Computed values

According to r2SCAN+rVV10 on rescaled PBEsol geometries, the (112) surface plane of Ni in Fm-3m (vicinal to (111), no surface reconstruction) (remark: not checked against measurements) has a work function of 4.67 eV. In the lab, Ni (Fm-3m) shows a work function of 5.35 eV. According to r2SCAN+rVV10 on rescaled PBEsol geometries, the (5 5 -1) surface of Ir in Fm-3m (unreconstructed, vicinal to (110)) (remark: not checked against measurements) has a work function of 5.09 eV. At the r2SCAN+rVV10 on rescaled PBEsol geometries level, the (335) surface plane of Pt in Fm-3m (vicinal to (111), no surface reconstruction) (remark: not checked against measurements; run without spin, though a magnetic state lies lower) shows a work function of 5.72 eV. When Pt (Fm-3m) is measured, the work function is 5.36 eV (average over surfaces). At the r2SCAN level, brittle cleavage along a (100) sheet of As solutes occupying Mo lattice sites in Mo in Im-3m (As at the cleaved surface after relaxation, As areal density 2.52 nm⁻², i.e. 1 per 4 in-plane primitive cells, uncharged cell, interlayer spacing 1.58 Å at the cut) (remark: r2SCAN probably overstates the clean faces' magnetism) shows a work function (of the face with As) of 3.51 eV.